When an O atom (bonded to 2 Ga and 1 Zn at 1.86 to 2.00 Å) in a-InGaZnO4 at a low density of 5.53 g/cm³ (defect-free, quenched sample 2) is calculated with HSE06 on r²SCAN geometries (remark: such values missed their lab check; a learned potential made the glass), the quadrupole coupling C_Q of ¹⁷O is 4.34 MHz.